V6Ni16Si7 (Fm-3m): theory against experiment

### Lattice constant a
| source | value | notes |
|---|---|---|
| PBE | 11.04 Å | calculated |
| lab | 11.153 Å | Th6Mn23 type (G phase) |
| lab | 11.13 Å | G phase, Mg6Mn23 type |